With rev-vdW-DF2//r²SCAN+rVV10, we obtain for the reaction Ru(EtCp)(dmpd) → C14H19Ru* + H* (by C-H scission; Ru(EtCp)(dmpd) = (2,4-dimethylpentadienyl)(ethylcyclopentadienyl)ruthenium) at a full inhibitor layer of bis(dimethylamino)dimethylsilane (bound by SiMe2(NMe2)2 → SiC6H17N2* + ½ H2; 1.9 per nm²) on pristine Ru(0001) (slab cell with a surface area of 1.57 nm²) (remark: not checked against measurements; the inhibitors move aside, over an unknown barrier) a reaction energy (from the separated reactants to the adsorbed products) of -0.18 eV. Calculations on the bcc W(110)/N-terminated rocksalt TiN(111)/bcc W(110) heterostructure with a TiN thickness of 7 atomic planes (lowest layer listed first, matched at 10:9:10 surface cells, strain within 1.3%, close-packed rows parallel) with r²SCAN + Landauer transport (remark: this method missed its lab check on sharp joins of pure metals; an idealized interface) yield a specific resistance of 2.41 fΩ m², a mean electron reflection probability of 66.2 % and a Landauer conductance per area of 0.2750 ×10¹⁵ S/m². With DD-RSH-CAM + a hydrogenic model with r²SCAN's band mass, we obtain for H on N's site in Ta3N5 in Cmcm (on the 8f site with 3 Ta neighbours at a mean 2.01 Å) a transition level above valence band (+2/+1) of 2.29 eV, a transition level below conduction band (+2/+1) of 0.01 eV, a transition level above valence band (+1/0) of 2.30 eV and a transition level below conduction band (+1/0) of 0.00 eV. With RPBE//rev-vdW-DF2, we obtain for the reaction Co(acac)* → Co* + acac* on Co/Si-terminated CoSi(100) (acac: acetylacetonate) (remark: the saddle has no imaginary mode on a rigid slab; the barrier may be too low, as DFT didn't follow the whole path; a much lower path may exist) an activation barrier from the adsorbed reactant of 0.98 eV. With RPBE ΔSCF on r²SCAN+rVV10 geometries, we obtain for an N atom (bonded to 2 C and Si, and to Si of the surface) of intact adsorbed SiH3(NEt2) on uncovered (111) face of CoSi₂ with a terminal silicon–cobalt–silicon trilayer (surface coverage 0.91 nm⁻²) (remark: its lab check passed, but had no case like this; at best metastable, as a reacted form is lower) a core-level N 1s binding energy (from the Fermi level, calibrated to one measured line) of 399.53 eV. With DFT-PBEsol, we obtain for Ga-substituted wurtzite Al₀.₆₇Sc₀.₃₃N (16.7% cation-site substitution) ((0001) thin film under -1% biaxial strain, one quasirandom Al₂₄Sc₁₆Ga₈N₄₈ supercell, monodomain state) (remark: the same calculation in r2SCAN+rVV10 missed its lab check) a piezoelectric constant d33,f of a clamped film (along its normal) of 9.08 pm/V. With PBEsol + harmonic transition-state theory on rescaled r²SCAN geometries and vibrations, we obtain for interstitial C (Cᵢ) diffusion in tantalum metal (Ta) in Im-3m, No. 229 (exposed to CH₄ and H₂ at 1 bar each, extrapolated from infinite dilution, ignoring compound formation) (remark: the same calculation in r2SCAN missed its lab check on diffusivities; beyond the dilute limit, so only a formal value) a log10 of the permeability in atoms/(m s) (100 °C) of 6.7, a log10 of the permeability in atoms/(m s) (400 °C) of 16.1 and a log10 of the permeability in atoms/(m s) (800 °C) of 20.7. Calculations on bis(ethylcyclopentadienyl)ruthenium adsorbed on a full inhibitor layer of 2,2,6,6-tetramethyl-3,5-heptanedione (enol) (bound by Hthd → C11H19O2* + ½ H2; 1.3 per nm²), less one molecule per cell, on pristine Cu(111) (slab cell with a surface area of 1.48 nm²) with optB88-vdW//r²SCAN+rVV10 (remark: not checked against measurements; the inhibitors move aside, over an unknown barrier) yield a molecular adsorption energy (negative if bound) of -1.32 eV. Calculations on Mg3FeAl9Si5 in P-62m (r2SCAN structure) with HSE06 + Boltzmann transport with a constant mean free path (remark: the same calculation in r2SCAN missed its lab check) yield an apparent carrier density from the size of the mean Hall coefficient at 295 K of 2.29 ×10²² cm⁻³ and a Hall mobility at 295 K per nm of mean free path of 0.868 cm²/(V s). Calculations on the Ge recoil in SiGe in F-43m, No. 216 (primary knock-on atom with 4 bonds to Si, given 22.6 eV of kinetic energy along [-0.2 -1 -0.57], 29° from head-on with a bonded neighbor, aimed 1.2 Å wide of the Si atom 2.1 Å ahead, one 144-atom simulation at 0 K) with r²SCAN molecular dynamics yield a potential energy over the perfect crystal's (at 5.69 fs) of 1.40 eV, a potential energy over the perfect crystal's (at 8.73 fs) of 3.28 eV, a potential energy over the perfect crystal's (at 11.95 fs) of 5.30 eV, a potential energy over the perfect crystal's (at 17.38 fs) of 5.93 eV, a potential energy over the perfect crystal's (at 26.29 fs) of 6.16 eV and a potential energy over the perfect crystal's (at 40.17 fs) of 9.13 eV. With DFT-r2SCAN, we obtain for a Ga atom (bonded to 4 O at 1.84 to 1.86 Å) in a-InGaZnO₄ (low density, 5.53 g/cc) (quenched, defect-free, sample ID 4) (remark: such values missed their lab check; a learned potential made the glass) a quadrupole coupling C_Q of ⁷¹Ga of 7.8 MHz and a field-gradient asymmetry η of 0.67. With rev-vdW-DF2, we obtain for SiIOC(CH₃)(CHC(CH₃)(O))* on Si-terminated IrSi(011) (b < a < c setting) a O-Si bond length within the adsorbate of 1.65 Å and a Si-I bond length within the adsorbate of 2.57 Å. With CCSD(T)//ωB97X-D3(BJ), we obtain for I atom elimination from ZnBrI upon gas-phase electron capture to leave the ZnBr⁻ anion (remark: not checked against measurements) a thermochemical threshold energy at 0 K of 1.03 eV. With harmonic transition-state theory on RPBE//rev-vdW-DF2, we obtain for the reaction Al(N(CH3)2)(CH3)2* → Al(CH3)2* + N(CH3)2* on Al-terminated Al3Ta(110) a log10 of the forward rate constant in s⁻¹ (200 °C) of 5.6, a log10 of the forward rate constant in s⁻¹ (300 °C) of 7.0, a log10 of the forward rate constant in s⁻¹ (400 °C) of 8.0, a log10 of the backward rate constant in s⁻¹ (300 °C, per site at unit coverages) of 7.0 and a log10 of the reaction probability per collision from the gas (300 °C) of -7.3. With r²SCAN+rVV10, we obtain for the reaction Si-CH3 + HCl → Si-Cl + CH4 of one molecule with one Si-CH3 bond in organosilica glass (SiCOH) with Si:CH3 = 3:2 (model composition Si₂₇C₁₈O₄₅H₅₄) (one bond selected for low E_TS, r = 1.84 Å, θ(Si–C–X) = 109°/112°/112°, nearest neighbors of attacked Si: 3 O and 1 C, of leaving C: 3 H and 1 Si) (remark: barely checked against measurements; the glass is a bond-switching model; probably about 0.2 eV too low, to judge by coupled cluster on molecules) a transition-state energy (relative to the free gas and the empty glass) of 1.27 eV and an activation barrier (from the molecule's lowest state beside the bond) of 1.64 eV. With RPBE//rev-vdW-DF2, we obtain for the reaction SiI3CH2CHCH2* → SiI2CH2CHCH2* + I* on Si-terminated PtSi(011) (axes b < a < c) (remark: not checked against measurements) a reaction energy (each species adsorbed separately) of -1.25 eV. With ωB97M-V//r²SCAN+rVV10, we obtain for the reaction O-[C3H9Si]* + MoOF4 → O-MoOF3* + [C3H9Si]F at a full inhibitor layer of (dimethylamino)trimethylsilane (bound by SiMe3(NMe2) + H* → SiC3H9* + C2H7N; 2.8 per nm²) on amorphous SiO₂ surface with an OH density of 4.1 nm⁻² (slab cell with a surface area of 1.45 nm²) (remark: not checked against measurements; an unconfirmed saddle; one patch of a glass that a learned potential made; the slab has a lower form) a transition-state energy (relative to the separated reactants) of 0.51 eV and an activation barrier (from the adsorbed state) of 1.00 eV. Calculations on the reaction [C5H7O2]* + Mo(NtBu)2(NMe2)2 → NMe2* + [C5H7O2]Mo(NtBu)2(NMe2)* (Mo(NtBu)2(NMe2)2 = bis(tert-butylimido)bis(dimethylamido)molybdenum) at a full inhibitor layer of acetylacetone (enol) (bound by Hacac → C5H7O2* + ½ H2; 3.3 per nm²) on pristine Mo(110) (slab cell with a surface area of 1.54 nm²) with rev-vdW-DF2//r²SCAN+rVV10 (remark: not checked against measurements; from a constrained structure, not a true saddle) yield a transition-state energy (relative to the separated reactants) of 4.02 eV and an activation barrier (from the adsorbed state) of 4.66 eV. With DFT-r2SCAN, we obtain for diffusion of the Si self-interstitial along the (131) twin boundary in C54 TiSi2 (with a the shortest axis and c the longest) (remark: not checked against measurements) a migration barrier (along [10-1]) of 0.60 eV, a migration barrier (in the plane, perpendicular to [10-1]) of 0.60 eV, a migration barrier in the easiest direction minus the bulk's of 0.54 eV and a migration barrier in the easiest direction minus the bulk's, plus the segregation energy of 0.37 eV. With DFT-HSE06, we obtain for an interstitial Zn atom (Znᵢ) in monoclinic zirconium oxide (remark: a further charge may be stable; a lower state may be missing; this method missed its lab check) a highest stable charge of 2 e and a lowest stable charge of 0.00 e. With PBE0-D3(BJ)//ωB97X-D3(BJ), we obtain for the gas-phase dissociative ionization e⁻ + InH(NEt2) → In(NEt2) + H⁺ + 2 e⁻ (remark: not checked against measurements) a thermochemical threshold energy at 0 K of 14.65 eV. Calculations on [Ga(C₂H₄NO₂)(H₂O)₄]²⁺(aq) ⇌ [Ga(C₂H₄NO₂)(OH)(H₂O)₃]⁺(aq) + H⁺(aq) (ligand, in any protonation state: glycinate) with r²SCAN-D4/SMD//B3LYP-D4 with 12 explicit outer waters (remark: the same calculation in ωB97M-V/SMD missed its lab check; the method's mean absolute error on like measurements is 2.6 log units) yield a pKa at 25 °C of 0.0. Calculations on the reaction Si2H6* + I* → SiH3SiH2* + HI* on Si-terminated ZrSi2(021) (axes c < a < b) with r²SCAN+rVV10//rev-vdW-DF2 (remark: the same calculation in rev-vdW-DF2 missed its lab check; a pose with a barely broken bond is lower; the path may rise further; only an estimate, as no saddle converged) yield an activation barrier from the separately adsorbed reactants of 1.16 eV. With PBEsol on r²SCAN geometries, we obtain for an Al atom inserted into amorphous HfO₂ (charge q = +3, E_F − E_VBM = E_g/2, mean of the per-cell minimum-energy sites) (remark: not checked against measurements; a learned potential made the glass; the glass settled further in some cells) a solution energy (against bulk Al) of -3.07 eV and a solution energy (against a free Al atom) of -6.88 eV.